DFT results

With r2SCAN, we obtain for YBiO4 (space group P2/c) a bulk modulus of 134 GPa.

Calculations on rhombohedral VSb₃Se₈ (space group R3̄m, #166) with r2SCAN+rVV10 yield a bulk modulus of 34 GPa.

Calculations on orthorhombic Sc-Co-Ag compound Sc₃CoAg₂ (space group Cmmm, #65) with r2SCAN yield a bulk modulus of 91 GPa.

With r2SCAN, we obtain for tetragonal samarium silver sulfide SmAgS₂ (space group P4₃2₁2, #96) a bulk modulus of 52 GPa.

Calculations on CaRh2B2 (space group Fddd) with r2SCAN yield a bulk modulus of 162 GPa.

Calculations on tetragonal silver gold silicide AgAu₅Si (space group P4/mmm, #123) with r2SCAN yield a bulk modulus of 138 GPa.

Calculations on hexagonal cesium potassium copper arsenide CsK₄CuAs₂ (space group P6₃/mmc, #194) with r2SCAN+rVV10 yield a bulk modulus of 19 GPa.

With r2SCAN, we obtain for tetragonal barium indium germanide Ba₂In₅Ge₃ (space group P4̄m2, #115) a bulk modulus of 45 GPa.

With r2SCAN+U, we obtain for AgMo2O2(PO4)(P2O7) (space group P21/c) a bulk modulus of 63 GPa.

With r2SCAN, we obtain for tetragonal Sc-Ti-Zn compound Sc₄TiZn₅ (space group P4/mmm, #123) a bulk modulus of 87 GPa.

With r2SCAN+U, we obtain for tetragonal calcium manganese oxide Ca₃Mn₂O₇ (space group I4/mmm, #139) a bulk modulus of 171 GPa.

With r2SCAN, we obtain for tetragonal Ta-Pt-Al compound TaPt₉Al₂ (space group P4/mmm, #123) a bulk modulus of 253 GPa.

With r2SCAN, we obtain for tetragonal neodymium palladium antimonide NdPdSb₂ (space group P4/nmm, #129) a bulk modulus of 72 GPa.

With r2SCAN, we obtain for tetragonal Hf-Zr-Al compound HfZrAl₆ (space group I4mm, #107) a bulk modulus of 112 GPa.

Calculations on NiSe (space group R-3m) with r2SCAN+rVV10 yield a bulk modulus of 46 GPa.

Calculations on CaSi2B2O8 (space group P-1) with r2SCAN yield a bulk modulus of 169 GPa. Experimentally, CaSi2B2O8 (danburite, Pnma) has a bulk modulus of 113.6 GPa (single crystal, isothermal, K' fixed at 4, single-crystal X-ray diffraction).